Simulation summary

r2SCAN gives CaLa14Mg (No. 123) an elastic stiffness constant C11 of 48.9 GPa, an elastic stiffness constant C12 of 1.1 GPa, an elastic stiffness constant C13 of 14.2 GPa, an elastic stiffness constant C33 of 36.0 GPa, an elastic stiffness constant C44 of 23.2 GPa and an elastic stiffness constant C66 of 10.2 GPa.

r2SCAN+rVV10 gives Mg4MnSe5 (No. 8) an elastic stiffness constant C46 of 5.8 GPa.

r2SCAN gives C5Co3Sr4 (No. 2) an elastic stiffness constant C44 of 62.1 GPa, an elastic stiffness constant C55 of 34.7 GPa, an elastic stiffness constant C66 of 16.4 GPa, an elastic stiffness constant C14 of -0.9 GPa, an elastic stiffness constant C15 of -1.3 GPa and an elastic stiffness constant C16 of 0.1 GPa.

r2SCAN+rVV10 gives F4InO2 (No. 12) an elastic stiffness constant C46 of -6.2 GPa.

r2SCAN+rVV10 gives S4SbTi (No. 10) an elastic stiffness constant C44 of 8.3 GPa, an elastic stiffness constant C55 of 11.1 GPa, an elastic stiffness constant C66 of 53.8 GPa, an elastic stiffness constant C15 of 2.9 GPa, an elastic stiffness constant C25 of -3.3 GPa and an elastic stiffness constant C35 of 0.0 GPa.

r2SCAN predicts that Bi2O7Te2 (No. 12) has an elastic stiffness constant C11 of 141 GPa, an elastic stiffness constant C12 of 14.1 GPa, an elastic stiffness constant C13 of 46.3 GPa, an elastic stiffness constant C22 of 47.9 GPa, an elastic stiffness constant C23 of 8.4 GPa and an elastic stiffness constant C33 of 50.5 GPa.

r2SCAN gives F10SrZr2 (No. 15) an elastic stiffness constant C46 of -5.1 GPa.

r2SCAN gives Zr2Ti2N3 (C2/m) an elastic stiffness constant C46 of -12.3 GPa.

r2SCAN gives Pd2Pt8V (No. 12) an elastic stiffness constant C46 of 1.4 GPa.

r2SCAN+U predicts that MgO7V3 (No. 62) has an elastic stiffness constant C44 of 31.9 GPa, an elastic stiffness constant C55 of 31.0 GPa and an elastic stiffness constant C66 of 22.0 GPa.

r2SCAN predicts that Ni2GaGe3 (C2221) has an elastic stiffness constant C44 of 65.2 GPa, an elastic stiffness constant C55 of 80.2 GPa and an elastic stiffness constant C66 of 62.1 GPa.

r2SCAN gives Mg2Co2Al (Immm) an elastic stiffness constant C11 of 138 GPa, an elastic stiffness constant C12 of 71.5 GPa, an elastic stiffness constant C13 of 46.2 GPa, an elastic stiffness constant C22 of 183 GPa, an elastic stiffness constant C23 of 58.8 GPa and an elastic stiffness constant C33 of 110 GPa.

r2SCAN gives CuHfInZr (No. 99) an elastic stiffness constant C11 of 158 GPa, an elastic stiffness constant C12 of 81.3 GPa, an elastic stiffness constant C13 of 101 GPa, an elastic stiffness constant C33 of 155 GPa, an elastic stiffness constant C44 of 54.8 GPa and an elastic stiffness constant C66 of 50.5 GPa.

r2SCAN gives Ba2N2Zn (No. 139) an elastic stiffness constant C11 of 91.1 GPa, an elastic stiffness constant C12 of 29.5 GPa, an elastic stiffness constant C13 of 40.7 GPa, an elastic stiffness constant C33 of 133 GPa, an elastic stiffness constant C44 of 15.1 GPa and an elastic stiffness constant C66 of 36.3 GPa.

r2SCAN+rVV10 gives BiInS2 (No. 166) an elastic stiffness constant C11 of 96.6 GPa, an elastic stiffness constant C12 of 42.5 GPa, an elastic stiffness constant C13 of 33.6 GPa, an elastic stiffness constant C33 of 224 GPa, an elastic stiffness constant C44 of 5.3 GPa and an elastic stiffness constant C14 of 2.3 GPa.

r2SCAN predicts that CuF5Sc (No. 15) has an elastic stiffness constant C44 of 39.5 GPa, an elastic stiffness constant C55 of 71.0 GPa, an elastic stiffness constant C66 of 24.2 GPa, an elastic stiffness constant C15 of 71.4 GPa, an elastic stiffness constant C25 of -23.8 GPa and an elastic stiffness constant C35 of -12.6 GPa.